First-principles data

a C dangling bond (backed by three C, a C on a Si site of the top layer) with N in place of the C near the interface of SiO2 on the polar faces of 4H-SiC (model 4), 1.1 Å into the 4H-SiC from interface 1, the Si face, (0001), of 4H-SiC against SiO2; hybrid DFT (HSE06) (remark: one site in one model; one charge is only metastable; this method missed its lab check); defect level (+2/+1) above EV of 4H-SiC -0.38 eV; defect level (0/-1) above EV of 4H-SiC 3.35 eV; defect level (-1/-2) above EV of 4H-SiC 3.44 eV